| Crystal | Functional | Remark | Result |
|---|---|---|---|
| Na2Te (110) on top of trigonal SiO2 (10-10) | r2SCAN+rVV10 | - | d_min (film–substrate) 2.05 Å |
| Pd (110) on top of La2Hf2O7 (110) | r2SCAN+rVV10 | this method failed a lab check: work of separation | ideal work of separation (W_sep) 1.14 J m⁻² |
| NbGa3 (101)/Ca4As2O (001) interface | r2SCAN+rVV10 with HSE06 band edges | this method failed a lab check: a barrier's change between two metals on one substrate | electron injection barrier 0.430 eV; hole injection barrier 1.43 eV |
| Ba3As2O8 (0001) on top of Cu2O (111) | r2SCAN+rVV10 | - | ideal work of separation (W_sep) 0.967 J m⁻²; d_min (film–substrate) 1.92 Å; interface dipole Δ -2.59 eV |
| Zn2SnO4 (001) [spinel (100)] covered by SnSe (010) (Cmcm) | r2SCAN+rVV10 with HSE06 band edges | - | VBO (SnSe − Zn2SnO4) 2.62 eV; CBO (SnSe − Zn2SnO4) 0.296 eV |
| AuI (001) on top of Si (100) | r2SCAN+rVV10 | - | d_min (film–substrate) 2.87 Å; interface dipole Δ -0.712 eV |
| DyCl3 (021) on top of Si (111), lattice match 2 | r2SCAN+rVV10 | - | d_min (film–substrate) 2.23 Å |
| InSe (0001) (P6_3/mmc) on top of Ag3PSe4 (010) | r2SCAN+rVV10 | - | ideal work of separation (W_sep) 0.251 J m⁻²; d_min (film–substrate) 3.51 Å; interface dipole Δ -0.0950 eV |
| Si0.5Ge0.5/Ge0.96875Sn0.03125 heterostructure grown on Si0.5Ge0.5(001) | HSE06+SOC | - | CBO (Ge0.96875Sn0.03125 − Si0.5Ge0.5) 0.183 eV; VBO (Si0.5Ge0.5 − Ge0.96875Sn0.03125) -0.596 eV; calculated E_g(Si0.5Ge0.5) 0.968 eV; calculated E_g(Ge0.96875Sn0.03125) 0.555 eV |
| MgO (100) covered by RbO (001) | r2SCAN+rVV10 with HSE06 band edges | - | VBO (RbO − MgO) 4.49 eV; CBO (RbO − MgO) 1.29 eV |
| a-Lu2O3/GaN heterojunction | r2SCAN with hybrid band edges | a learned potential made the glass | VBO (barrier for holes) 1.10 eV |
| Ga2Te5 (100) on top of Si (111) | r2SCAN+rVV10 | - | d_min (film–substrate) 2.55 Å |
| FeP2 (010) on top of RuAl2 (111), lattice match 3 | r2SCAN+rVV10 | - | ideal work of separation (W_sep) 2.48 J m⁻²; d_min (film–substrate) 2.36 Å; interface dipole Δ 1.06 eV |
| GeI2/PbFI heterobilayer | HSE06 with r2SCAN's spin-orbit shift | - | calculated E_g(PbFI) 2.77 eV; calculated E_g(GeI2) 2.66 eV |
| ZnGa2Te4 (001) covered by CsPbCl3 (100) | r2SCAN+rVV10 with HSE06 band edges | - | VBO (CsPbCl3 − ZnGa2Te4) -0.291 eV; CBO (CsPbCl3 − ZnGa2Te4) -0.278 eV |
| P63/mmc Lu(0001) on Fm-3m Na2O(111) | r2SCAN+rVV10 | - | d_min (film–substrate) 2.01 Å; interface dipole Δ 2.97 eV |